First-principles data

Q: What does PBE give for a (010) thin film of V2O5 (approximately 12 Å thick)?
A: The electron affinity is 5.4 eV.

Task: estimate the HSEsol result for a sheet of Sb2SeTe2 (R3m) (3 layers) (remark: doubtful).
Answer: electron affinity 4.2 eV

Task: estimate the PBEsol result for the (001) surface of Ruddlesden-Popper Ba2PbO4 (I4/mmm) (19.9 Å film).
Answer: electron affinity 2.7 eV

Q: What does PBEsol give for the (110) InGaAlP3 surface (C222_1) (10.6 Å thick layer)?
A: The electron affinity is 4.4 eV.

Task: estimate the LDA result for the (11-20) ordered Sc0.5Al0.5N surface (P3m1) (6.7 Å thick layer).
Answer: electron affinity 2.5 eV

Task: estimate the PBEsol result for the (110) surface of C (Fd-3m) (5.0 Å film, hydrogen-capped).
Answer: electron affinity 1.1 eV

Q: What does PBE give for the (001) YNbO4 surface (P2/c) (10.6 Å thick layer)?
A: The electron affinity is 3.7 eV.

Task: estimate the HSE06@PBE result for the (010) m-ZrO2 surface (5.2 Å thick layer).
Answer: electron affinity 1.4 eV
When ZrO2 (phase not stated) is measured, the electron affinity is 2.07 eV.

Q: What does PBEsol give for the (11-20) In2BAs3 surface (P3m1) (8.1 Å thick layer)?
A: The electron affinity is 4.2 eV.

Q: What does rev-vdW-DF2 give for the (001) t-LaNbO4 surface (11.7 Å thick layer)?
A: The electron affinity is 3.1 eV.

Task: estimate the HSE06 result for the (111) surface of cubic Ag2O (Pn-3m) (5.6 Å film).
Answer: electron affinity 4.5 eV

Task: estimate the PBE+D3(BJ) result for a two-dimensional structure of 3R-MoS2 (R3m) (2L) (remark: doubtful).
Answer: electron affinity 4.2 eV
Experiment gives MoS2 (P63/mmc) an electron affinity of 4 eV.

Q: What does WC give for a two-dimensional structure of ordered GaTe0.5Se0.5 (+0.5% in-plane biaxial strain) (remark: doubtful)?
A: The electron affinity is 4.4 eV.

Task: estimate the MS2 result for the (001) scheelite-type PbWO4 surface (I4_1/a) (11.9 Å thick layer).
Answer: electron affinity 4.2 eV

Task: estimate the vdW-DF-cx result for a two-dimensional structure of BiSb5Te9 (Cm) (1 monolayer).
Answer: electron affinity 4.3 eV

Task: estimate the LDA result for a two-dimensional structure of AlCl3 (C2/m) (4L).
Answer: electron affinity 2.8 eV

Task: estimate the LDA result for a two-dimensional structure of InS (C2/m) (1 monolayer).
Answer: electron affinity 4.1 eV

Task: estimate the RPBE result for the (11-20) ordered Ga0.5Al0.5Bi surface (P3m1) (8.9 Å thick layer).
Answer: electron affinity 3.6 eV

Q: What does PBE give for neutral Vac_Te (next to 3 Bi) in a sheet of Bi3SbSe3Te3 (20 atoms per supercell) (remark: doubtful)?
A: The electron affinity is 4.7 eV.

Task: estimate the PBE result for a two-dimensional structure of WSeS (C2/m) (3L).
Answer: electron affinity 3.8 eV

Task: estimate the HSE06@PBE result for the (010) ordered In0.5Ga0.25Al0.25As surface (Cm) (8.3 Å thick layer).
Answer: electron affinity 3.7 eV

Q: What does PBE give for the (110) MgHfN2 surface (I-42d) (5.1 Å thick layer)?
A: The electron affinity is 2.7 eV.

Task: estimate the r2SCAN+D3(BJ) result for the (11-20) InGa2As2Sb surface (P3m1) (8.5 Å thick layer) (remark: doubtful: the k-points may have missed a band edge, or a crossing of bands).
Answer: electron affinity 3.8 eV

Q: What does r2SCAN give for a (110) thin film of Ge2N2O (~9 Å thick, outermost N replaced by Sb)?
A: The electron affinity is 4.5 eV.

Q: What does LDA give for the (110) ordered Si0.5Ge0.5 surface (Imm2) (hydrogen-terminated film, 6.9 Å thick)?
A: The electron affinity is 3.2 eV.

Task: estimate the LDA result for a sheet of CaH2O2 (P-3m1) (2 layers).
Answer: electron affinity 0.7 eV

Task: estimate the PBE result for the (100) TlBiSSe surface (C2/m) (15.1 Å thick layer).
Answer: electron affinity 3.5 eV

Q: What does LDA give for a two-dimensional structure of Ge2SbAlSe5 (P3m1) (1 monolayer) (remark: doubtful)?
A: The electron affinity is 5.0 eV.

Q: What does PBE give for the (11-20) InGaNAs surface (P3m1) (3.8 Å thick layer)?
A: The electron affinity is 3.6 eV.

Q: What does PBE give for the (10-10) surface of wurtzite MgTe (P63mc) (7.9 Å film)?
A: The electron affinity is 3.3 eV.

Task: estimate the revPBE+D3(BJ) result for the (100) ordered Ge0.5Si0.5O2 surface (P-42_1m) (8.6 Å thick layer).
Answer: electron affinity 5.2 eV

Q: What does optB86b-vdW give for the (001) surface of TiO2 (Pnma) (18.0 Å film)?
A: The electron affinity is 4.2 eV.
In experiments on TiO2 (phase not stated), the electron affinity is 4.1 eV.